Simulation summary

P on Si's site with added H near the interface of nitrided SiO2 on the polar faces of 4H-SiC, 0.7 Å into the 4H-SiC from interface 1, the Si face, (0001), of 4H-SiC against nitrided SiO2 by HISS (remark: one site in one model; the same calculation in HSE06 missed its lab check) => transition level above valence band of 4H-SiC (+2/0) 1.35 eV